Calculated properties

[transition-state theory on rev-vdW-DF2//r²SCAN+rVV10] GaN(0001), with OH on three in four of the top Ga atoms and H2O on the rest, butanethiol adsorbed, 1.05 nm² cell, gas at 10 Pa (remark: not checked against measurements; the polar slab has an unscreened field; the slab has a lower form): log10 of the equilibrium fractional coverage by the intact molecule at 250 °C, ignoring reactions = -8.4